Calculated properties

We ran PET-OMat-S (machine-learned potential) on CaRhAl4Si2 [P4/mmm] and found that its lowest optical phonon frequency at Γ (imaginary shown as negative) is 106.5 1/cm.

We ran DFT-PBEsol on TiPd2Zn [I4/mmm] and found that its lowest optical phonon frequency at Γ (imaginary shown as negative) is 127.8 1/cm.

We ran DFT-PBEsol on AuAg2 [C2/m] (-0.75% (001) biaxial strain) and found that its lowest optical phonon frequency at Γ (imaginary shown as negative) is 51.55 1/cm.

When Ga6P2As3Sb [P-4m2] (+3% (001) biaxial strain) is calculated with GFN1-xTB (tight binding), the lowest optical phonon frequency at Γ (imaginary shown as negative) is 35.77 1/cm.

When CaZn3S4 [Amm2] is calculated with SevenNet-0 (machine-learned potential), the lowest optical phonon frequency at Γ (imaginary shown as negative) is 62.31 1/cm.

We ran DFT-PBEsol on Pt8NiPd [P4/m] (-0.8% biaxial strain in the (001) plane) and found that its lowest optical phonon frequency at Γ (imaginary shown as negative) is 90.94 1/cm.

When NaBHfO4 [I-4] (lattice fixed to that of NaBTiO4) is calculated with DFT-PBEsol, the lowest optical phonon frequency at Γ (imaginary shown as negative) is 98.73 1/cm.

When ordered Mg1.5Zn0.5SiO4 [Cm] (+3% [001] uniaxial strain, lateral dimensions fixed) is calculated with DFT-HSE06, the lowest optical phonon frequency at Γ (imaginary shown as negative) is 81.54 1/cm.